When triclinic Sb2InS4Cl [P-1] is calculated with DFT-PBEsol (remark: doubtful), the reciprocal of the direction-averaged inverse hole effective mass is 0.473 m₀. When the (11-20) facet of rhombohedral Sr2AgO2Br [R-3m] (8.0 Å thin film) is calculated with DFT (r2SCAN), the electron affinity (EA) is 1.4 eV. When orthorhombic ordered TiI2.5Br0.5 [Amm2] is calculated with r²SCAN+D3(BJ), the formation energy per atom is -1.3 eV/atom. When the (1 1 0) facet of cubic CoNiZnGe [F-43m] (8.1 Å thin film) is calculated with BEEF-vdW, the computed bandgap is 0.0 eV. When monoclinic Be4SiC3N8 [C2] is calculated with SG4, the reciprocal of the direction-averaged inverse hole effective mass is 0.702 m₀ and the formation energy referenced to the I-42d phases of BeCN2 and BeSiN2 is 71.73 meV per atom. We ran r²SCAN+D3(BJ) on the (11-20) surface of Au2CuSn3 [P6322] (7.4 Å film) (remark: doubtful) and found that its density of states within about 0.2 eV of the Fermi energy is 0.568 states/eV per atom. We ran DFT-PBEsol on tetragonal ordered BaSi0.25Ge0.75N2 [P-4] and found that its mean atomic volume is 15 Å3/atom. We ran hybrid DFT (HSE06) on monoclinic Mg8Cd8S4AsTe11 [C2] and found that its computed widest DOS gap near the Fermi level E_F is 1.174 eV, its computed highest occupied to lowest unoccupied eigenvalue gap is 0.752 eV and its maximum local spin moment is 0.321 μ_B. When an O atom occupying a S lattice site (OS) in rhombohedral Ca2SCl2 [R-3m] (on 1 of 7 sublattice sites) is calculated with HSE06+D3(BJ) (remark: doubtful: it includes the strain energy of another functional's geometry), the ΔE_sub is -0.2 eV. When triclinic ordered Mo0.5W0.5PO4F [P-1] is calculated with DFT-PBEsol (remark: doubtful: differences from other cells or methods may come from unequal k-meshes, smearings or other settings), the maximum local spin moment is 1.281 μ_B. When tetragonal ordered Mg0.5Zn0.5Ge0.5Si0.5As2 [I-4] is calculated with PBEsol+D3(BJ), the mean atomic volume is 22 Å3/atom. When a P atom occupying an O lattice site (PO) (site 1 of 5) in β-MgMoO4 [C2/m] (on 1 of 32 sublattice sites) is calculated with DFT-PBEsol, the ΔE_sub is 7.3 eV.